First-principles data

[optB88-vdW] scandium indium nitride (Sc5InN6) (space group Cmmm, orthorhombic), (100)-plane biaxial strain: +1.5%, cell clamped out of plane (remark: doubtful): hole conductivity effective mass (directional harmonic mean) = 0.342 m0
[LDA+U] CaPbC2O6 (space group R-3, rhombohedral) (remark: doubtful): hole conductivity effective mass (directional harmonic mean) = 2.761 m0
[GGA-PBEsol] lanthanum yttrium niobium oxide (LaYNb2O8) (space group C2, monoclinic) (remark: doubtful): hole conductivity effective mass (directional harmonic mean) = 1.720 m0
[GGA-PBE] HfSnTe2Se2 (space group C2, monoclinic), ε = +1.5% along [100], all other strain components zero (remark: doubtful): hole conductivity effective mass (directional harmonic mean) = 0.950 m0
[r²SCAN] HfSiO4 (space group P-421m, tetragonal), under 2.5 GPa: hole conductivity effective mass (directional harmonic mean) = 2.122 m0
[DFT-LDA] Sc2InN3 (space group Immm), -2% uniaxial strain along [010]: hole conductivity effective mass (directional harmonic mean) = 0.483 m0
[GGA-PBE] ordered Sn0.125Si0.875C (space group Pm, monoclinic), +6.75% [010]/[001] shear strain: hole conductivity effective mass (directional harmonic mean) = 0.656 m0, strain energy = 21.56 meV per atom, shear stress = 9.110 GPa
[GGA-PBEsol] lead zirconium tin oxide (Pb2ZrSnO6) (space group P4/mmm, tetragonal), under 8 GPa (remark: doubtful): hole conductivity effective mass (directional harmonic mean) = 0.467 m0
[TPSS] ordered Al0.25In0.5Ga0.25N (space group Cm, monoclinic): hole conductivity effective mass (directional harmonic mean) = 0.252 m0
[GGA-PBE] ordered Ge0.75Si0.25 (space group R3m, rhombohedral) (remark: doubtful: the gap is so narrow that the bands may be inverted): hole conductivity effective mass (directional harmonic mean) = 0.051 m0
[GGA-PBE] CsCl-type CsI (space group Pm-3m, cubic): hole conductivity effective mass (directional harmonic mean) = 1.056 m0, G_Hill = 5.47 GPa, Young's modulus E in the Hill approximation = 13.85 GPa, single-crystal elastic constant C11 = 21.19 GPa, single-crystal elastic constant C12 = 4.21 GPa; vs expt.: shear modulus 7.2 GPa, Young's modulus 18 GPa (cubic, polycrystal, 293 K), C11 24.5 GPa (single crystal, 293 K, ultrasonic), C12 6.7 GPa (single crystal, 298 K, adiabatic)
[PBE+D3(BJ)] ordered In0.75Ga0.25Se (space group P3m1, trigonal), under uniaxial strain of -1% in the [0001] direction (remark: doubtful: the gap is so narrow that the bands may be inverted): hole conductivity effective mass (directional harmonic mean) = 0.094 m0
[GGA-PBEsol] calcium magnesium iron hydride (CaMgFeH6) (space group F-43m, cubic) (remark: doubtful): hole conductivity effective mass (directional harmonic mean) = 7.905 m0
[GGA-PBE] ordered NaTa0.5Nb0.5O3 (space group P4/m, tetragonal), +1% isotropic strain within the (001) plane (remark: doubtful): hole conductivity effective mass (directional harmonic mean) = 1.712 m0
[optB88-vdW] lithium titanium oxide (Li2TiO3) (space group C2/c, monoclinic), -1.6% isotropic strain within the (001) plane (remark: doubtful): hole conductivity effective mass (directional harmonic mean) = 1.285 m0
[r²SCAN+rVV10] Hf2SnGeO8 (space group Immm), -1.6% biaxial strain in the (001) plane: hole conductivity effective mass (directional harmonic mean) = 1.625 m0, strain energy = 13.14 meV per atom, half-trace of the in-plane stress tensor (compression negative) = -11.32 GPa